Simulation summary

monolayer GaS on a polar monolayer of CuGaP2Se6, √3×√3 on 1×1 cells, rotated by 30°, the polar layer strained to fit, the polar layer's dipole towards GaS, which lies on its side with the Cu; r2SCAN+rVV10 (remark: not checked against measurements); calculated energy band gap 1.35 eV
amorphous HfSiO4, reaction Hf-O + CH3OH → Hf-OCH3 + H-O of one molecule with one Hf-O bond, at one 2.11 Å bond picked as typical, with the attacked Hf bonded to 6 O, and the leaving O to 1 Si and 2 Hf at angles of 92° and 135° to the bond; transition-state theory on r2SCAN+rVV10 (remark: not checked against measurements; a learned potential made the glass; other bonds change too; the search is unsure in glasses with a metal; the attacked bond doesn't fully break; no tunnelling or back reaction); decadic logarithm of the rate coefficient in s⁻¹ for a molecule in the site neighbouring the bond at 400 °C 5.4; log₁₀ k_eff (effective rate per bond in s⁻¹, equilibrium with 1 bar gas, 400 °C) -8.0; decadic logarithm of the rate coefficient in s⁻¹ for a molecule in the site neighbouring the bond at 900 °C 8.8; log₁₀ k_eff (effective rate per bond in s⁻¹, equilibrium with 1 bar gas, 900 °C) -3.1
amorphous 3:1:2 indium-gallium-zinc oxide, O atom (bonded to 3 In and 1 Zn; 2.56 Å from the defect) at interstitial H (charge +1; as a hydroxyl; nearest metals Zn at 2.4 Å, In at 2.5 Å, Zn at 2.7 Å, In at 2.8 Å and Ga at 2.8 Å); HSE06 on r2SCAN geometries (remark: such values missed their lab check; a learned potential made the glass); ¹⁷O quadrupole coupling C_Q (eQV_zz/h) -2.13 MHz
Mo2C (space group Pbcn, no. 60), ζ-Fe2N-type structure, axes a < c < b, in shear on (010) along [001], other stresses relaxed; DFT-PBEsol (remark: past the first instability in r2SCAN); true shear stress at a shear strain of 21% 20.5 GPa; true shear stress at a shear strain of 21.9% 20.2 GPa
monoclinic HfO2 (space group P21/c, no. 14), nitrogen-on-oxygen substitution neighboring a tantalum-on-hafnium substitution, charge +1, spin 1/2, on the O site with 3 Hf at a mean 2.08 Å, about C1 symmetry, nucleus: Ta with 6 O at 1.94 to 2.17 Å and 1 N at 2.02 Å, part of the defect, 2.02 Å from the atom with the most spin; r2SCAN on HSE06 geometries (remark: this charge is never the stable one); spin density integrated over the atom's Voronoi cell -0.016 electrons
slab of Ge(111) whose top-layer atoms are each capped with one H, etch step (*Ge)SiI3 + HF(g) → *GeH + SiI3F(g) (HF breaking the last Si-Ge back bond), 1.25 nm² cell; transition-state theory on rev-vdW-DF2//r2SCAN+rVV10 (remark: r2SCAN+rVV10 missed its lab check on barriers; a lower path may exist); log₁₀ of the barrier-crossing rate (s⁻¹ per free site) from the gas phase at 25 °C and 1 Torr -22.2; log₁₀ of the barrier-crossing rate (s⁻¹ per free site) from the gas phase at 250 °C and 1 Torr -11.4; log₁₀ of the barrier-crossing rate (s⁻¹ per free site) from the gas phase at 600 °C and 1 Torr -5.6; log10 of the forward rate constant (s⁻¹) at 25 °C, starting from the adsorbed reactant -16.6; log10 of the forward rate constant (s⁻¹) at 250 °C, starting from the adsorbed reactant -4.6
solid AlCe(OtBu)7, molecular crystal, space group R3, 1 formula unit per primitive cell; r2SCAN-D4//rev-vdW-DF2 (remark: the same calculation in rev-vdW-DF2 missed its lab check on differences between like compounds; melting and decomposition are ignored; this method overstates metal-organics' vapor pressures, on average over tenfold); log10 vapour pressure (Pa) at 25 °C -3.8; log10 vapour pressure (Pa) at 175 °C 3.6; log10 vapour pressure (Pa) at 225 °C 5.0; log10 vapour pressure (Pa) at 275 °C 6.2; temperature for a sublimation pressure of 1 Torr 407 K
Ru-site Pd in amorphous Ru46W28N26, mean over sites; PBEsol on r2SCAN geometries (remark: not checked against measurements; a learned potential made the glass; only 2 sites gave a value); formation energy of the substitutional atom, bulk Pd and Ru references 0.41 eV
aqueous Ge-Si oxidation by CH3CO3H (SiGe cluster model: Ge(GeH3)(SiH3)(OH)-SiH3), 3 further explicit waters, etchant at 1 mol/L, multistep oxidation; ωB97M-V/SMD//B3LYP-D4 (remark: this method missed its lab check; the vibrations don't confirm a saddle); electronic energy of TS1 (Si–O bond formation) relative to the isolated reactants 9.7 kJ/mol
a single Hf adatom on Cu(111); transition-state theory on RPBE (remark: the same calculation in r2SCAN+rVV10 missed its lab check on barriers; the prefactor is assumed, and may be tenfold off; only a scale, as the barrier is under 3 kT); hopping rate per path in the easiest direction at 25 °C 1.2e+12 s⁻¹; hopping rate per path in the easiest direction at 100 °C 2.1e+12 s⁻¹; hopping rate per path in the easiest direction at 250 °C 4.3e+12 s⁻¹; hopping rate per path in the easiest direction at 400 °C 6.8e+12 s⁻¹
wz-GaN:Sr,Hf with 8.33% Sr and 8.33% Hf as percentages of all cation sites, stress-free, one quasi-random Ga40Sr4Hf4N48 cell, single domain; DFT-PBEsol (remark: not checked against measurements); e33 piezoelectric coefficient 0.91 C/m2; e31 piezoelectric coefficient -0.43 C/m2; e15 piezoelectric coefficient -0.32 C/m2; e31,eff of a substrate-clamped thin film -0.75 C/m2
an O vacancy near the interface of Al2SiO5 on GaN(0001), 1.1 Å into the amorphous Al2SiO5 from interface 2, the N face, (000-1), of GaN against Al2SiO5, at a site bonded to 2 Al + 1 Si, Fermi level at the VBM of GaN, against O2 molecules; HISS (remark: one site in one model; a lower structure may be missing; not checked against measurements); formation energy of the +2 charge state 0.28 eV
abstraction reaction NiCl2 + GeH3 → NiCl + GeH3Cl in the gas phase; r2SCAN-D4//ωB97X-D3(BJ) (remark: the same calculation in ωB97M-V missed its lab check on transition metals' reaction enthalpies); ΔH_rxn at 298 K 0.5 kJ/mol
loss of H⁺ and H2O from [Cr(C6H6O7)(H2O)4]⁺ to give [Cr(C6H5O7)(H2O)3] in water, ligand, in any protonation state: citrate; ωB97M-V/C-PCM//B3LYP-D4 with no outer waters and a literature proton hydration energy (remark: the same calculation in ωB97M-V/SMD missed its lab check); acid ionization constant (pK_a) at 25 °C -7.0
Sb diffusion along the Σ5 (210)[001] symmetric tilt grain boundary in fcc Rh; DFT (r2SCAN) (remark: this method missed its lab check); energy barrier for migration along [001] of the pair formed by Sb on a Rh site and a Rh vacancy 1.48 eV; energy barrier for migration along [1-20] of the pair formed by Sb on a Rh site and a Rh vacancy 2.08 eV; Sb interstitial/interstitialcy migration energy, [001] direction 1.16 eV; Sb interstitial/interstitialcy migration energy, [1-20] direction 1.74 eV
gaseous Si(OCH3)3(OCHO); ωB97X-D3(BJ); dipole moment μ 1.63 D